DFT results

Crystal, Space group, Case, Functional, Remark, Result
(101) face of alpha-cristobalite SiO2 carrying 4.9 hydroxyls per square nanometre as single silanols, -, "O atom (in C6H20HfN3O3Zr; bonded to H, Hf and Zr) of the adsorbed product of the step Hf-O-H* + Zr(NMe2)4 → Hf-O-Zr(NMe2)3* + HNMe2 (earlier: HfCl4 binds at O-H and loses Cl as HCl, then H2O replaces the grafted group's Cl with OH, releasing HCl (three times)), adsorption density 0.61 nm⁻²", r2SCAN on r2SCAN+rVV10 geometries, the product may have lower forms, Bader charge on O in the ground state -1.33 e; Bader charge of O with the core hole (hole charge included) -0.82 e; gain in QTAIM electron population of the adsorbate due to the core hole (exaggerates the charge transfer) 0.13
monoclinic HfO2, P21/c, "Al on Hf's site next to Sn on Hf's site, charge -3", r²SCAN, -, q_Bader(O) for one atom 0.9 Å from the defect center -1.43 e; q_Bader(O) for one atom 2.1 Å from the defect center -1.38 e; q_Bader(O) for one atom 2.3 Å from the defect center -1.41 e; q_Bader(O) for one atom 2.7 Å from the defect center -1.33 e; q_Bader(Hf) for one atom 2.9 Å from the defect center 2.61 e; q_Bader(Hf) for one atom 3.0 Å from the defect center 2.63 e